First-principles data

Calculations on AgNi2Cr (space group P4/mmm, #123) (under an applied pressure of 2.5 GPa) with DFT (r2SCAN) yield a dilatation ΔV/V of -1.280 %.
Calculations on h-BN (space group P63/mmc) (at 8 GPa) with r2SCAN+rVV10 yield a dilatation ΔV/V of -11.45 %.